vanadium gold carbide (V2AuC) in R3m by r2SCAN -> crystallographic density Dx 10.43 g/cm3, mean nearest-neighbour distance 2.202 Å, lattice constant a 2.926 Å, c-axis lattice parameter 20.02 Å, mean distance between the gold site and the 12 closest atoms 2.875 Å
ordered HgS0.75Se0.25 in I4/mmm by PBEsol -> electronic DOS in a window of about ±0.2 eV centered on the Fermi energy 0.455 states/eV per atom